- bixbyite In2O3 in Ia-3, Fe on In's site, on the In site with 6 O neighbours at a mean 2.19 Å, net spin 4 μB at charge +1 and 5 μB at charge 0: DD-r²SCAN (remark: the host also self-traps holes; such barriers missed their lab check, and real ones can be far lower) Marcus barrier for hole capture in charge state 0 0.00 eV
- tetragonal (P42/nmc) ZrO2 with Y on 12.5% of the cation sites, Ti on 6.25% of the cation sites and compensating vacancies on 3.12% of the O sites, stress-free, one quasi-random Zr26Y4Ti2O62 cell: PBEsol (remark: not checked against measurements) pseudocubic short-axis length 5.084 Å, intermediate pseudocubic lattice parameter 5.116 Å, longest pseudocubic lattice parameter 5.124 Å
- AlN (wurtzite), Zn content 16.7% and Ti content 16.7% of cation sites, unstressed, one Al₃₂Zn₈Ti₈N₄₈ SQS, +P to −P along the lowest unconstrained path located, 48 f.u. switched: PBEsol (remark: not checked against measurements) polarisation switching barrier 81.8 meV per formula unit
- loss of Cl⁻ from the loosely bound CH₂ClBr⁻ complex to give CH₂Br in the gas phase: ωB97M-V//ωB97X-D3(BJ) (remark: not checked against measurements) ΔE of dissociation at 0 K 0.72 eV
- gas-phase dissociative electron attachment e⁻ + tBuBr → CH3CBrCH3⁻ + CH3, parent molecule: tert-butyl bromide: B2GP-PLYP-D3(BJ)//ωB97X-D3(BJ) (remark: not checked against measurements) thermochemical onset at 0 K 2.99 eV
- Pca2₁ Hf₀.₅Zr₀.₅O₂ with 6.25% Al on cation sites, compensated by vacancies on 1.56% of O sites, (001) film, -3% biaxial strain, Hf₁₅Zr₁₅Al₂O₆₃ SQS cell, homogeneous polarization switching via Pbcm with O crossing the cation planes: r²SCAN+rVV10 (remark: not checked against measurements) polarisation switching barrier 101.6 meV per formula unit, total energy change on polarization reversal with the dopant configuration frozen 15.4 meV per formula unit, switched charge density along c divided by two (Ps) 70.4 μC cm⁻²
- amorphous oxide with a metal composition of In:Ga:Zn = 10:1:1, O atom (bonded to 4 In; 3.20 Å from the defect) at interstitial H (charge -1; as H on metal; nearest metals In at 1.8 Å, In at 2.1 Å, In at 2.9 Å, In at 2.9 Å and In at 3.2 Å): r2SCAN (remark: not checked against measurements; a learned potential made the glass; usually not the lowest form at this charge; without the cell's charged background, about 0.2 eV higher per unit of positive charge; with the core hole its sign may differ) initial-state ΔBE(O 1s) vs. the O mean in the defect-free film -0.13 eV, initial-state O 1s core-level shift (CLS) from the same atom's binding energy in the pristine structure -0.17 eV
- Lu₅Ir₂ in C2/c, r2SCAN-optimized geometry with lattice parameters b < c < a: r²SCAN + Boltzmann transport with a constant mean free path (remark: this method missed its lab check) 1/(e·abs(mean RH)) at 295 K 1.16 ×10²² cm⁻³, Hall mobility per nm of mean free path at 295 K 1.71 cm²/(V s)
- amorphous In-Ga-Zn oxide (In:Ga:Zn = 1:1:4), O atom (bonded to 1 In and 3 Zn at 1.95 to 2.23 Å), defect-free, quenched sample 3: r²SCAN with semicore states (remark: such values missed their lab check; a learned potential made the glass) C_Q(¹⁷O) -2.11 MHz
- gas-phase reaction V(NtBu)(OEt)3 → V(NtBu)(OEt)2 + OEt: CCSD(T)//PBE0-D3(BJ) (remark: not checked against measurements) bond dissociation enthalpy (BDE) at 298 K 375.6 kJ mol⁻¹
- HfO₂/SiO₂ (IL)/Si(001), O atom (bonded to 2 Si at 1.62 Å with an angle of 147°; 3.3 Å from the defect's centre; 2.5 Å into the amorphous SiO2 from the Si/SiO2 interface at the channel's upper face) at a Si dangling bond (backed by two Si and one O) with added OH (charge 0; 0.2 Å into the amorphous SiO2 from the Si/SiO2 interface at the channel's upper face) in a stack: HSE06 ΔSCF (remark: atoms' shifts narrowly missed their lab check; one small model of the interface) ΔEB(O 1s) relative to the average inside the defect-free amorphous SiO₂ on the upper channel surface 0.15 eV
- Ba-substituted perovskite SrTiO₃ (4 Ba on Sr sites per 8 formula units), one quasi-random cell, (001) film at -3% biaxial strain, space group P42mc, pseudocubic axes a ≤ b, single domain at 0 K and fixed strain: LDA (remark: the same calculation in r2SCAN+rVV10 missed its lab check; for one orientation of the dopants; the cell is polar, so this may be a frozen ferroelectric's response; omits the quantum motion that keeps real SrTiO3 non-polar) mean static dielectric constant ε0 46.2, zero-frequency dielectric constant for E ⊥ film plane 26.6, static k-value in the a direction 56.0, total (electronic + ionic) dielectric constant along b 56.0, zero-frequency relative permittivity for E ∥ c 26.6